First-principles data

Ru(dmpd)2* → Ru(CH3C(CH)CHC(CH2)CH3)(dmpd)* + H* step on a ruthenium(10-15) surface precovered with 5.9 CO per nm², 1.69 nm² cell, dmpd: 2,4-dimethylpentadienyl by harmonic transition-state theory on rev-vdW-DF2 (remark: this method missed its lab check on clean surfaces' barriers; any barrier to entering the layer is left out; may be too fast, as any rise to the separated fragments isn't counted) -> log10(s_r) at 300 °C, with s_r the reactive sticking coefficient without blocking by the layer 0.0
CH3OH(ads) → CH3O(ads) + H(ads) on Mo(110) at a N(CH3)2 precoverage of 4.5 nm⁻², supercell area of 1.12 nm² by harmonic transition-state theory on optB88-vdW//rev-vdW-DF2 (remark: the same calculation in rev-vdW-DF2 missed its lab check on clean surfaces' barriers; the layer rearranges into a higher form than its reference, and a lower one may exist; any barrier to entering the layer is left out) -> log10(s_r) at 300 °C, with s_r the reactive sticking coefficient without blocking by the layer -1.9